PET-MAD-S 1.6 (machine-learned potential) predicts that K4PtPd (R-3m) (remark: without LO-TO splitting) has an ω_max(Γ) of 123 cm^-1. SevenNet-0 (machine-learned potential) predicts that K2ReI3Cl3 (Fmm2) has a maximum phonon frequency at Γ (simulation cell) of 286.4 cm^-1. WC predicts that In_{Pb} in alpha-PbF2 (Pnma) (12.5% In substitution) has a total spin moment ms of the cell of 1 Bohr magnetons and a maximum site-projected spin moment of 0.528 Bohr magnetons. GGA-PBE predicts that Pb2GeSi3C3Sn3 (Cm) (remark: doubtful) has a DOS within ~0.4 eV of EF of 0.258 states/eV per atom. GGA-PBEsol gives O_{i} (q = 0) in NaCl-type GaN (Ga-rich case, periodic cell with 32 atoms) (remark: doubtful: it includes the strain energy of another functional's geometry) a ΔEf of 0.69 eV. MACE-MPA-0 (machine-learned potential) gives a neutral In-on-As antisite in In2BP2As (I-4m2) (30-atom cell, from the pure elements) a ΔEf of 0.83 eV. PET-OMat-S (machine-learned potential) gives the (010) surface of Co2Ge (Pnma) (3.8 Å film) a surface formation energy of 1.53 J m-2. GGA-PBE gives the GaAl3PAs3 (11-20) surface (R3m) (slab thickness = 4.0 Å) a CBM depth below vacuum of 3.69 eV. PET-OMAD-S (machine-learned potential) gives WTeMoO9 (P3m1) a maximum phonon frequency at Γ (simulation cell) of 1004 cm^-1. r2SCAN meta-GGA predicts that MgAgAs-type YAuPb has a DOS within ~0.2 eV of EF of 0.054 states/eV per atom. In the lab, Fe (phase not stated) shows a mean surface energy of 1.95 J/m² (solid-vapor surface). PET-OMat-S (machine-learned potential) gives the (111) surface of Fe (Fm-3m) (7.9 Å film) a surface formation energy of 2.50 J m-2. GGA-PBEsol gives As_{Ge} (site 2 of 2) in Mg6Cu16Si7-type Hf6Ni16Ge7 (sublattice concentration 1/7) a substitution energy E_sub of 0.04 eV. DFT-LDA predicts that a neutral Ga-on-P antisite (next to 1 Al and 3 Ga) in Al2GaP3 (P3m1) (24-atom cell, from the pure elements) (remark: doubtful: it includes the strain energy of another functional's geometry) has a ΔEf of 2.29 eV. GGA-PBEsol predicts that Zn2AsI (P3m1) has a calculated Eg of 0.25 eV. GGA-PBEsol predicts that Na2Mn3O7 (P-1) has an enthalpy of formation of -1.84 eV per atom. GGA-PBEsol predicts that the ZrPtSi2 (010) surface (Pmc21) (slab thickness = 13.8 Å) has a mean nearest-neighbour (NN) spacing of 2.536 Å, an extent of the slab's atomic coordinates along the surface normal of 12.84 Å and a closest atom–atom distance of 2.452 Å. HSE06@PBE predicts that the NaLiAl2Se4 (100) surface (C2221) (slab thickness = 9.1 Å) has an E_vac − E_VBM of 5.28 eV. vdW-DF-C09 predicts that the (010) surface of AlB3N3P (Cm) (4.2 Å film) (remark: doubtful: it includes the strain energy of another functional's geometry) has a surface formation energy of 1.75 J m-2. GGA-PBE predicts that the Ge2STe (010) surface (Cm) (slab thickness = 10.1 Å) has a mean nearest-neighbour (NN) spacing of 2.528 Å, an extent of the slab's atomic coordinates along the surface normal of 8.300 Å and a closest atom–atom distance of 2.264 Å. Measurements on SnTe (Fm-3m) find a = 6.33 Å (rock-salt, 300 K) and a density of 6.44 g/cm³. GGA-PBEsol predicts that rocksalt SnTe has a cell length a of 6.291 Å, a mass density of 6.570 g cm⁻³, a mean nearest-neighbour (NN) spacing of 3.146 Å and an average distance from Sn to its 6 nearest neighbors of 3.146 Å. EAM (force field) gives CoCuAl3 (P3m1) an elastic constant C44 of 21.26 GPa. DFT-LDA predicts that Vac_{S} (q = 0) (site 2 of 6) in Mg2CdZn3S6 (P3m1) (36-atom supercell) has a calculated width of the largest electronic gap close to EF of 1.636 eV and a calculated occupied-unoccupied gap of 1.636 eV. GGA-PBE gives Sb2SSeTe (P21/m) (remark: doubtful: the gap is so narrow that the bands may be inverted) a harmonic average of the effective mass of holes over crystal directions of 0.201 m0. PET-OMat-S (machine-learned potential) predicts that Al3AsP2 (Cmc21) has an enthalpy of formation of -0.58 eV per atom. EAM (force field) predicts that CoPdNi (I4mm) has a mean atomic volume of 12.5 A^3/atom. GGA-PBEsol gives Zr_{Ti} (6-fold site) in Ti2NbCAs2 (P3m1) (sublattice concentration 1/8) a DOS within ~0.4 eV of EF of 0.593 states/eV per atom. GGA-PBE predicts that Cd2SeTe (P3m1) has a calculated Eg of 0.20 eV. MACE-MPA-0+D3(BJ) (machine-learned potential) predicts that ScInAl2N4 (Pm) has a mean atomic volume of 12.4 A^3/atom. GGA-PBEsol predicts that PtPdSe2S2 (P21/c) has an elastic Debye temperature θD of 208.0 K. HSE06 hybrid DFT predicts that the (111) surface of diamond-cubic Ge (Fd-3m) (16.6 Å film, hydrogen-capped) has a calculated Eg (direct) of 0.839 eV. DFT-LDA gives the hexagonal Na3Bi (0001) surface (P63/mmc) (slab thickness = 8.4 Å) a work function φ of 4.09 eV. r2SCAN meta-GGA predicts that Vac_{Si} (q = 0) (site 2 of 2) in Pt8GeSi3 (C2/m) (24-atom supercell) has a DOS within ~0.4 eV of EF of 0.305 states/eV per atom.